Calculated properties

1. ThNi₂Si₂(111) surface in P4/nmm, no. 129, non-spin-polarized: r²SCAN surface formation energy 1.84 J m⁻²
2. Re₂Al₃Si(001) surface in P4mm, no. 99: r²SCAN surface formation energy 1.60 J m⁻²
3. Hf₂Ni(101) surface in I4/mcm, no. 140, non-spin-polarized: r²SCAN surface formation energy 2.03 J m⁻²
4. Ge₃Te₂Se(011̄2) surface in P3m1, no. 156: r2SCAN+rVV10 surface formation energy 0.35 J m⁻²
5. Al4AsP3 in Amm2, (100) surface: r2SCAN+rVV10 surface formation energy 1.11 J m⁻²
6. Hf₃O(112̄0) surface in R3̄c, no. 167: r²SCAN surface formation energy 2.10 J m⁻²
7. sodium cuprate(III) (NaCuO₂) in C2/m, no. 12, (101̄) face: r2SCAN+U surface formation energy 0.34 J m⁻²
8. FeSb2 in Pnnm, (010) surface, no spin: GGA-PBEsol surface formation energy 1.27 J m⁻²
9. IrO2 in P42/mnm, (310) surface: r²SCAN surface formation energy 2.27 J m⁻²
10. Tl₅SrTiNbSe₈(100) surface in Pc, no. 7, different surface termination: r2SCAN+rVV10 surface formation energy 0.27 J m⁻²
11. Na₂Mg₂Al(PO₄)₃(001) surface in Iba2, no. 45: r²SCAN (remark: may be polar) surface formation energy 1.59 J m⁻²
12. Sr₂Pd₉Sb₃(112̄) surface in C2/c, no. 15: r²SCAN surface formation energy 1.01 J m⁻²
13. FeCoNi₆(111) surface in Fm3̄m, no. 225: r²SCAN surface formation energy 2.20 J m⁻²
14. TaV2P in Cmcm, (113) surface: r²SCAN surface formation energy 2.84 J m⁻²
15. HgB₄N₄(0001) surface in P6̄m2, no. 187: r²SCAN surface formation energy 0.06 J m⁻²
16. SmBiO₃(0001) surface in R3̄, no. 148: r²SCAN surface formation energy 0.25 J m⁻²
17. Bi₈SiF₆(101̄) surface in P1, no. 1: r²SCAN surface formation energy 0.11 J m⁻²
18. Cs2MgGeTe4 in Fddd, (013) surface: r2SCAN+rVV10 surface formation energy 0.23 J m⁻²
19. chalcopyrite cadmium germanium phosphide(116) surface: r²SCAN surface formation energy 0.78 J m⁻²
20. YSb in P-6m2, (10-11) surface: r²SCAN surface formation energy 0.83 J m⁻²
21. CdI2-type SiS2 in P-3m1, (0001) surface: r2SCAN+rVV10 surface formation energy 0.15 J m⁻²
22. ordered Hf₀.₂₅Zr₀.₇₅N(101̄0) surface in P3̄m1, no. 164: r²SCAN surface formation energy 2.14 J m⁻²
23. GaAl₂As₃(011) surface in Imm2, no. 44: r²SCAN (remark: may be polar) surface formation energy 1.00 J m⁻²
24. SrZrSb(001) surface in P4/nmm, no. 129: r²SCAN surface formation energy 0.32 J m⁻²